Simulation summary

PBEsol run on AuTa8 in I4/mmm, (110)-oriented surface, 20.4 Å film finished: density of states within about 0.2 eV of the Fermi level = 0.907 states/eV per atom
v2-sregTM run on Ag3Zr2 in I4/mmm finished: density of states within about 0.2 eV of the Fermi level = 0.467 states/eV per atom
r2SCAN+SOC run on LaPd2Sn2 in C2/m, (010) surface, 13.6 Å film finished: density of states within about 0.2 eV of the Fermi level = 0.529 states/eV per atom
optB88-vdW run on In2MgSr8 in Immm, (001)-oriented surface, 16.1 Å film finished: density of states within about 0.2 eV of the Fermi level = 0.756 states/eV per atom
PBEsol run on ordered Hf0.5Zr1.5Au in P4mm, (110)-oriented surface, 4.6 Å film finished: density of states within about 0.2 eV of the Fermi level = 1.423 states/eV per atom
BEEF-vdW run on Ni3Pt in R-3m, (10-10)-oriented surface, 6.0 Å film finished: density of states within about 0.2 eV of the Fermi level = 1.660 states/eV per atom, spin polarisation near the Fermi level = -73.99 %, largest spin moment on one atom = 0.846 μB
LDA run on NiYGe2 in Cmcm, (001)-oriented surface, 4.1 Å film finished: density of states within about 0.2 eV of the Fermi level = 0.955 states/eV per atom
r²SCAN run on Sc2Sb, (101) film, about 7 Å thick, with Lu for the outermost Sc finished: density of states within about 0.2 eV of the Fermi level = 1.355 states/eV per atom
r2SCAN+SOC run on La3Si2C2 in I4/mmm, (100)-oriented surface, 3.8 Å film finished: density of states within about 0.2 eV of the Fermi level = 0.764 states/eV per atom
r²SCAN run on FeRh2In in Fm-3m, (110) surface, 4.4 Å film finished: density of states within about 0.2 eV of the Fermi level = 0.508 states/eV per atom, spin polarisation near the Fermi level = -20.62 %, largest spin moment on one atom = 3.464 μB
HSE06 run on NiCoIr2 in I-4m2, (100)-oriented surface, 5.4 Å film finished: density of states within about 0.2 eV of the Fermi level = 0.433 states/eV per atom, spin polarisation near the Fermi level = 1.77 %, largest spin moment on one atom = 2.248 μB
HSE03 run on CoLaGe3 in I4mm, (100)-oriented surface, 6.5 Å film finished: density of states within about 0.2 eV of the Fermi level = 0.339 states/eV per atom
HSE06 run on CoNbP in P-62m, (10-10)-oriented surface, 20.8 Å film finished: density of states within about 0.2 eV of the Fermi level = 0.574 states/eV per atom
r²SCAN run on ordered CoNiGe0.5Si1.5 in Fmm2, (110)-oriented surface, 11.0 Å film finished: density of states within about 0.2 eV of the Fermi level = 0.439 states/eV per atom, largest spin moment on one atom = 0.846 μB
HSEsol run on Ni3Rh in Pm-3m, (111)-oriented surface, 6.2 Å film finished: density of states within about 0.2 eV of the Fermi level = 0.258 states/eV per atom, spin polarisation near the Fermi level = -20.15 %, largest spin moment on one atom = 1.133 μB
LDA run on TiHf4C2N3 in Immm finished: density of states within about 0.2 eV of the Fermi level = 0.320 states/eV per atom